DFT results

According to HSE06, a Be atom occupying a Pd lattice site (BePd) in δ-Pd2Al3 (1 in 18) has a substitutional energy of 2.3 eV.
According to PBEsol, an As atom occupying a Ge lattice site (AsGe) (site 8 of 9) in ordered Ge0.5625Si0.4375 in Cm (1 in 18) (remark: doubtful: it relaxed to a cell whose proportions differ from the given one's by over 8%) has a substitutional energy of 0.5 eV.
According to PBEsol, Al substituting for Pt (5-fold site) in LaPt2Ga in Pnma (1 in 16) has a substitutional energy of 0.8 eV.
At the rVV10 level, Fe substituting for S in SO3 in P21/c (1 in 8) shows a substitutional energy of 0.9 eV.